Simulation summary

With r2SCAN+rVV10, we obtain for TiO$_{2}$ (100) (rutile type) with a Pd (111) overlayer a separation between the metal and substrate slabs of 1.94 angstrom. Calculations on β-YF3-type YF$_{3}$ (001) with an Os (0001) overlayer with r2SCAN+rVV10 yield a separation between the metal and substrate slabs of 2.17 angstrom. With r2SCAN+rVV10, we obtain for ζ-Fe2N-type Mo$_{2}$C (101) with a Cr (110) overlayer a separation between the metal and substrate slabs of 1.51 angstrom. Calculations on Sr-terminated orthorhombic perovskite-type SrHfO$_{3}$ (101) with a K (110) overlayer with r2SCAN+rVV10 yield a separation between the metal and substrate slabs of 2.68 angstrom. With r2SCAN+rVV10, we obtain for Re(0001) on MgTiO3(10−14) (ilmenite structure) a separation between the metal and substrate slabs of 1.46 angstrom. Calculations on HfO$_{2}$ (100) (polar orthorhombic hafnia type) with an Al (001) overlayer with r2SCAN+rVV10 yield a separation between the metal and substrate slabs of 1.51 angstrom. With r2SCAN+rVV10, we obtain for Mo(110) on GaPO4(01−12) (berlinite structure) a separation between the metal and substrate slabs of 1.31 angstrom. With r2SCAN+rVV10, we obtain for Hf-terminated orthorhombic perovskite-type SrHfO$_{3}$ (010) with a Ru (0001) overlayer a separation between the metal and substrate slabs of 2.09 angstrom. Calculations on lithium niobate-type LiNbO$_{3}$ (11$\bar{2}$0) with a Sc (0001) overlayer with r2SCAN+rVV10 yield a separation between the metal and substrate slabs of 0.75 angstrom. Calculations on Ni(111) on Al2O3(11−20) (corundum structure) with r2SCAN+rVV10 yield a separation between the metal and substrate slabs of 1.70 angstrom. With r2SCAN+rVV10, we obtain for BN (0001) (layered boron nitride type) with a Cu$_{3}$Au (111) overlayer a separation between the metal and substrate slabs of 3.37 angstrom. Calculations on ZrO$_{2}$ (001) (baddeleyite type) with a Bi (0001) overlayer with r2SCAN+rVV10 yield a separation between the metal and substrate slabs of 2.28 angstrom. With r2SCAN+rVV10, we obtain for β-NaFeO2-type MgSiN$_{2}$ (100) with an Au (001) overlayer a separation between the metal and substrate slabs of 2.17 angstrom. Calculations on Sn-terminated orthorhombic perovskite-type CaSnO$_{3}$ (010) with a Pd (111) overlayer with r2SCAN+rVV10 yield a separation between the metal and substrate slabs of 1.97 angstrom. Calculations on Ga$_{2}$O$_{3}$ (0001) (corundum type) with an Ag (001) overlayer with r2SCAN+rVV10 yield a separation between the metal and substrate slabs of 1.92 angstrom. With r2SCAN+rVV10, we obtain for rock salt-type NaF (110) with an In (101) overlayer a separation between the metal and substrate slabs of 2.76 angstrom. Calculations on B-terminated aluminium diboride-type TiB$_{2}$ (0001) with a Pd (111) overlayer with r2SCAN+rVV10 yield a separation between the metal and substrate slabs of 1.94 angstrom. With r2SCAN+rVV10, we obtain for Ba(110) on TiC(110) (rock salt structure) a separation between the metal and substrate slabs of 2.24 angstrom. With r2SCAN+rVV10, we obtain for O-terminated delafossite-type PdCoO$_{2}$ (0001) with a Bi (0001) overlayer a separation between the metal and substrate slabs of 2.04 angstrom. Calculations on V-terminated A15-type V$_{3}$Si (001) with an Ir (111) overlayer with r2SCAN+rVV10 yield a separation between the metal and substrate slabs of 1.68 angstrom. With r2SCAN+rVV10, we obtain for rock salt-type SrO (110) with a Pd (001) overlayer a separation between the metal and substrate slabs of 2.28 angstrom. With r2SCAN+rVV10, we obtain for AgMg(110) on YF3(010) (β-YF3 structure) a separation between the metal and substrate slabs of 2.35 angstrom. With r2SCAN+rVV10, we obtain for ZrO$_{2}$ (100) (polar orthorhombic hafnia type) with an Al (001) overlayer a separation between the metal and substrate slabs of 1.44 angstrom. With r2SCAN+rVV10, we obtain for antifluorite-type Li$_{2}$O (111) with a Cu (111) overlayer a separation between the metal and substrate slabs of 2.51 angstrom.